Task: estimate the r²SCAN+rVV10 result for NbN(100) (Fm-3m) grown on Rb₂TeCl₆(100) (Fm-3m) (remark: this method failed a lab check: work of separation).
Answer: W_sep 0.401 J/m2

Task: estimate the r²SCAN+rVV10 with HSE06 band edges result for BaAgP(10-12) (P6₃/mmc) on a SrGa₄O₇(100) (C2/c) substrate.
Answer: VBO (BaAgP relative to SrGa₄O₇) 4.09 eV and CBO (BaAgP relative to SrGa₄O₇) 0.446 eV

Q: What does DFT-r2SCAN give for Ru₃Si deposited on a-ZrO₂ (remark: a learned potential made the glass)?
A: The metal work function after separation from the dielectric is 4.47 eV and the unrelaxed work of adhesion is 1.99 J/m2.

Q: What does r²SCAN+rVV10 give for Immm Ti3B4(001) on F-43m AlP(110)?
A: The smallest cross-interface atomic separation is 2.11 angstrom and the interface dipole is -1.20 eV.

Q: What does r²SCAN with HSE06 band edges give for Pd₂Ge in contact with Ge(110)?
A: The Schottky barrier Φ_n is 0.580 eV and the Schottky barrier Φ_p is 0.0728 eV.

Q: What does r²SCAN+rVV10 give for Fm-3m Cu(100) on P-62m SrAs(10-10) (remark: this method failed a lab check: work of separation)?
A: The W_sep is 1.73 J/m2.

Task: estimate the r²SCAN+rVV10 with HSE06 band edges result for BiOCl on In2Se3-oct (remark: this method failed a lab check: barrier for holes).
Answer: VBO (In₂Se₃-oct relative to BiOCl) 1.28 eV

Task: estimate the r²SCAN+rVV10 result for Ba₂CaWO₆(112) (I4/m) grown on GaAs(110) (F-43m).
Answer: W_sep 0.940 J/m2, smallest cross-interface atomic separation 1.88 angstrom and interface dipole -0.775 eV

Q: What does DFT-r2SCAN give for Ti₆Ga₂O (P-3m1)?
A: The crystal density is 5.57 g/cc, the energy relative to the most stable decomposition products is 9 meV atom⁻¹, the cohesive energy per atom is 5.04 eV/atom and the D(E_F) is 0.70 per eV per atom.

Task: estimate the r²SCAN+rVV10 with HSE06 band edges result for LaCrO₃(100) (Pnma) on an AlAs(110) (F-43m) substrate.
Answer: VBO (LaCrO₃ relative to AlAs) -2.40 eV and CBO (LaCrO₃ relative to AlAs) 0.0249 eV

Q: What does r²SCAN+rVV10 with HSE06 band edges give for a WSeTe/ZrSeS heterobilayer (remark: unreliable, as it has next to no gap; this method failed a lab check: barrier for holes)?
A: The VBO (ZrSeS relative to WSeTe) is -1.27 eV.

Task: estimate the r²SCAN+rVV10 result for Pd(100) (Fm-3m) grown on BaHfN₂(001) (P4/nmm) (remark: this method failed a lab check: work of separation).
Answer: W_sep 1.70 J/m2